* unmodified NiAl (110) surface, ordered monolayer of the phosphonic acid C12H24F3O3P (R-PO(OH)2 → RPO3H* + ½ H2, R = 12,12,12-trifluorododecyl): optB88-vdW on rev-vdW-DF2 geometries (remark: not checked against measurements; a small difference, which magnifies errors) grafting energy per additional molecule between grafting densities of 2.89 and 3.46 nm⁻² (negative = favourable) -3.6 eV, grafting energy per additional molecule between grafting densities of 3.46 and 4.33 nm⁻² (negative = favourable) -4.3 eV
* I in place of one Sc atom 2.6 Å below the Sc-terminated ScSi(010) surface, axes c < a < b: r²SCAN+rVV10 on rescaled rev-vdW-DF2 geometries (remark: the same calculation in rev-vdW-DF2 missed its lab check on pure metals; reference state: run without spin, though it may be magnetic; reference state: metastable, as a structure with a displaced host atom lies lower) ΔE_seg (this site minus the equivalent site at 4.8 Å depth) -0.04 eV
* Pd_6 cluster on W(110) with a 1/2 ML (2×1) O overlayer in threefold hollows, unreacted with the surface: PBEsol (remark: the same calculation in r2SCAN+rVV10 missed its lab check; a larger cell may hold a lower, longer shape; the flat form isn't level) energy of the heaped or upright form relative to the flat-lying form 1.21 eV
* the aqueous cleavage of the Si-O bond of Si(CH3)(OH)2-OH (a cluster model of a low-k organosilicate) by water, 3 further explicit waters, in pure water, associative path: PBE0-D3(BJ)/SMD//B3LYP-D4 (remark: this method missed its lab check; in ωB97M-V/SMD it lies below a neighboring minimum, so is no barrier from that side) ΔG_TS1 vs. isolated reactants (Si–O bond making plus 2 H transfers, T = 25 °C) 104.3 kJ/mol, G(TS2) − ΣG(isolated reactants) for Si–O bond breaking with 2 H transfers at 25 °C 104.1 kJ/mol
* reaction Pt(CH3)2(cod)(g) + 10 HCOOH(g) → Pt(s) + 20 CO(g) + 19 H2(g), cod: 1,5-cyclooctadiene: r²SCAN+rVV10//rev-vdW-DF2 (remark: this method missed its lab check, putting depositions too far uphill) reaction energy from total electronic energies 27.84 eV, reaction free energy at 200 °C with each gas at 1 bar 4.61 eV, reaction free energy at 300 °C with each gas at 1 bar 0.76 eV, reaction free energy at 400 °C with each gas at 1 bar -3.12 eV
* amorphous SiO2 slab bearing 4.1 OH per square nanometer of surface, band of the bend of CH bonded to two C and Hf (the 5th highest in wavenumber of 6 such; 2 modes per cell) at the reacting site after the step O-H* + (O)2Hf(C5H5)(NMe2)* → (O)3Hf(C5H5)* + HNMe2 (earlier: HfCp(NMe2)3 binds at O-H and loses NMe2 as HNMe2, then the grafted group loses NMe2 as HNMe2 to another O-H), 1.5 nm² cell: r²SCAN+rVV10 (remark: such values missed their lab check in r2SCAN+rVV10; one small patch, and a learned potential made the glass; the product may have lower forms) intensity-weighted harmonic frequency ΣI_iω_i/ΣI_i 921 cm⁻¹
* fluorinated α-Al2O3(0001), θ(F) = 10.2 nm⁻², ligand transfer F* + Al(CH3)3 → CH3* + AlF(CH3)2, which hands CH3 to a top Al atom (originally bonded to 2 O and 2 F; already with 1 CH3 in place of as many F), 1.37 nm² cell: RPBE//r²SCAN+rVV10 (remark: not checked against measurements; the starting surface has a lower form) initial-state adsorption energy E_ads (negative values indicate binding) -0.27 eV
* gaseous CHFI2, name: fluorodiiodomethane: binary-encounter-Bethe (BEB) theory on G0W0 levels//ωB97X-D3(BJ) (remark: not checked against measurements) electron energy at the ionization cross section maximum 63 eV
* the reaction CHCHC* → CHC* + CH* on Ir(211) precovered with 5.5 O per nm², 1.09 nm² cell: rev-vdW-DF2 C···C distance in the TS, breaking bond 2.06 angstrom, transition-state imaginary-mode wavenumber with immobile slab atoms, sign dropped 340 cm⁻¹, total net Bader charge of the adsorbed species in the TS geometry -0.53 e, ZPE correction to Ea,fwd -0.08 eV
* amorphous InGaZnO4 with 6.9 OH per nm², band of the bend of OH bonded to two Zn (mixed with the bend of OH bonded to Ga and In; the lower in wavenumber of 2 such; one mode per cell) at the reacting site before the step O-H* + O-SiH2(NEt2)* → (O)2SiH2* + HNEt2 (earlier: SiH2(NEt2)2 binds at O-H and loses NEt2 as HNEt2), 1.2 nm² cell: r²SCAN+rVV10 (remark: one small patch, and a learned potential made the glass) contribution of the assigned motion to the band 59 %
* orthorhombic Hf0.5Zr0.5O2 thin film between (111)-oriented TiN electrodes, with 5.6 additional oxygen atoms per square nanometer, Ti atom (bonded to 4 N at 2.05 to 2.13 Å and 2 O at 2.14 to 2.21 Å; bonded to the added N; in the electrode's outer plane that the polarization points towards) at interstitial N (1.5 Å outside the electrode's outer plane that the polarization points towards) in a stack: r2SCAN (remark: one small model of the interface; the oxide has a head-to-head domain wall; includes a wider rearrangement of the stack) ground-state net Bader charge on the titanium atom 1.78 e
* diamond cubic elemental silicon, Pt_Si–Sb_Si complex, charge 0, spin 1/2, about Cs symmetry, nucleus: Si with 3 Si at 2.33 to 2.35 Å and 1 Sb at 2.53 Å, 4.07 Å from the atom with the most spin: HSE06 spin density integrated over the atom's Voronoi cell 0.033 electrons, s-orbital spin population in the atom's PAW sphere 0.002 electrons, atomic p spin population ρp (PAW sphere) 0.012 electrons, atomic d spin population ρd (PAW sphere) 0.001 electrons